Computed values

r2SCAN+rVV10 run on Fm-3m HoTe(100) on Fm-3m ZrO2(111) finished: shortest distance across the interface = 2.21 Å, interface dipole (ID) = 0.188 eV
r2SCAN+rVV10 run on I41/amd Sn(110) on P-62m CaAgAs(10-10) finished: shortest distance across the interface = 2.77 Å, interface dipole (ID) = 0.816 eV
DFT (r2SCAN) run on cubic double perovskite Sr2AlSbO6 finished: shear modulus μ = 118 GPa, elastic modulus = 290 GPa
HSE06 with r2SCAN's spin-orbit shift run on Mo0.5W0.5Te2 on InSe finished: calculated band gap of InSe = 2.39 eV, calculated band gap of Mo0.5W0.5Te2 = 1.29 eV
r2SCAN+rVV10 run on Fm-3m SrCl2(110) on P41212 TeO2(110) finished: interfacial work of separation = 0.406 J m-2, shortest distance across the interface = 2.34 Å, interface dipole (ID) = 0.625 eV
HSE06 + SOC run on Hg0.625Zn0.3125Mg0.0625Te/CdTe on CdSe0.125Te0.875(001) finished: barrier height for electrons going from Hg0.625Zn0.3125Mg0.0625Te to CdTe = 0.577 eV, barrier height for holes going from Hg0.625Zn0.3125Mg0.0625Te to CdTe = 0.300 eV, calculated band gap of Hg0.625Zn0.3125Mg0.0625Te = 0.385 eV, calculated band gap of CdTe = 1.26 eV
r2SCAN+rVV10 with HSE06 band edges run on Ba3P14(011)/WSe2(0001) finished: barrier height for holes going from Ba3P14 to WSe2 = -0.431 eV, barrier height for electrons going from WSe2 to Ba3P14 = 0.589 eV
r2SCAN+rVV10 run on Cu(111) grown on AuSn(0001) finished: shortest distance across the interface = 2.54 Å, contact potential difference = 0.224 eV
r2SCAN+rVV10 run on P21/m ZrTe3(001) on C2/m MgV2O6(001) (remark: this method failed a lab check: work of separation) finished: interfacial work of separation = 0.253 J m-2
r2SCAN+rVV10 with HSE06 band edges run on ZnF2(110)/RbErS2(0001), coincidence cell 3 (remark: 4f levels left out) finished: barrier height for holes going from ZnF2 to RbErS2 = -5.54 eV, barrier height for electrons going from RbErS2 to ZnF2 = -2.54 eV
HSE06 + SOC run on In0.5Ga0.5P/In0.4375Ga0.5625P on GaAs(001) finished: barrier height for electrons going from In0.5Ga0.5P to In0.4375Ga0.5625P = 0.0208 eV, barrier height for holes going from In0.5Ga0.5P to In0.4375Ga0.5625P = -0.00598 eV, calculated band gap of In0.5Ga0.5P = 1.94 eV, calculated band gap of In0.4375Ga0.5625P = 1.95 eV
r2SCAN+rVV10 with HSE06 band edges run on BeO(0001)A with a Mg(0001) overlayer (remark: this method failed a lab check: a barrier's change between two metals on one substrate) finished: n-type Schottky barrier = 4.57 eV, p-type Schottky barrier = 5.02 eV
r2SCAN+rVV10 run on ZnAl2Se4(100) grown on ZnGa2S4(100) finished: interfacial work of separation = 1.54 J m-2, shortest distance across the interface = 2.26 Å, interface dipole (ID) = -0.0920 eV
r2SCAN+rVV10 with HSE06 band edges run on AlInAs2(001) [zincblende (100)]/Ba2ZnN2(001) finished: barrier height for holes going from AlInAs2 to Ba2ZnN2 = -0.137 eV, barrier height for electrons going from Ba2ZnN2 to AlInAs2 = 0.0774 eV
r2SCAN+rVV10 with HSE06 band edges run on KMgF3(100)/orthorhombic BaTiO3(100), coincidence cell 4 finished: barrier height for holes going from KMgF3 to BaTiO3 = -2.33 eV, barrier height for electrons going from BaTiO3 to KMgF3 = 3.95 eV
r2SCAN+rVV10 run on Fm-3m Cu(111) on Cc Ga2Se3(010) (remark: this method failed a lab check: work of separation) finished: interfacial work of separation = 1.33 J m-2
r2SCAN+rVV10 with HSE06 band edges run on ZrOS(100)/CaS(100) finished: barrier height for holes going from ZrOS to CaS = 0.0424 eV, barrier height for electrons going from CaS to ZrOS = 0.129 eV
r2SCAN+rVV10 run on Tb(0001) grown on hexagonal GaN(0001)A (remark: this method failed a lab check: work of separation) finished: interfacial work of separation = 3.76 J m-2
r2SCAN+rVV10 with HSE06 band edges run on AlInP2(100) [zincblende (110)]/Gd3BiO3(100) (remark: 4f levels left out) finished: barrier height for holes going from AlInP2 to Gd3BiO3 = -1.77 eV, barrier height for electrons going from Gd3BiO3 to AlInP2 = -0.202 eV
r2SCAN+rVV10 run on P63/mmc Cd(0001) on Pm-3m SrTl(111) finished: interfacial work of separation = 1.25 J m-2, shortest distance across the interface = 3.08 Å, contact potential difference = 0.430 eV
r2SCAN+rVV10 with HSE06 band edges run on Zr2N2S(0001) with a LaCu2(0001) overlayer (remark: this method failed a lab check: a barrier's change between two metals on one substrate) finished: n-type Schottky barrier = -0.224 eV, p-type Schottky barrier = 1.66 eV
r2SCAN+rVV10 run on Li(110) grown on Ti2GaN(10-10) finished: interfacial work of separation = 1.29 J m-2, shortest distance across the interface = 2.11 Å, contact potential difference = -0.804 eV
r2SCAN+rVV10 with HSE06 band edges run on KNdS2(10-14)/Ca4P2O(101), coincidence cell 2 (remark: 4f levels left out) finished: barrier height for holes going from KNdS2 to Ca4P2O = -1.80 eV, barrier height for electrons going from Ca4P2O to KNdS2 = -0.766 eV
DFT (r2SCAN) run on Cu (Im-3m), (110) surface finished: E_surf = 1.62 J m-2; vs measured: Cu (Fm-3m): mean surface energy 1.78 J/m²
r2SCAN+rVV10 run on FeRh(111) grown on GaGeTe(0001) (remark: this method failed a lab check: work of separation) finished: interfacial work of separation = 1.31 J m-2
DFT (r2SCAN) run on L21 Cu2HfAl finished: shear modulus μ = 59 GPa, elastic modulus = 157 GPa
r2SCAN+rVV10 run on YOBr on SnS2 finished: binding energy per unit area = 11.0 meV/Å^2, vdW gap width = 3.50 Å, interfacial dipole shift = -0.0488 eV
r2SCAN with HSE06 band edges run on K/SiGe(001) Schottky junction finished: n-type Schottky barrier = 0.924 eV, p-type Schottky barrier = 0.110 eV
r2SCAN+rVV10 with HSE06 band edges run on SnSe(010) [Cmcm]/SnO2(100), coincidence cell 2 finished: barrier height for holes going from SnSe to SnO2 = 3.50 eV, barrier height for electrons going from SnO2 to SnSe = 1.14 eV
r2SCAN+rVV10 run on Zn(0001) grown on ThSiO4(100) (remark: this method failed a lab check: work of separation) finished: interfacial work of separation = 0.645 J m-2
r2SCAN+rVV10 run on Pmmn CuTe(001) on F-43m ZnS(110) finished: shortest distance across the interface = 3.54 Å, interface dipole (ID) = -0.328 eV
r2SCAN+rVV10 run on I4/mmm Y2BiO2(001) on Fm-3m LiF(100) finished: shortest distance across the interface = 3.41 Å, interface dipole (ID) = 0.255 eV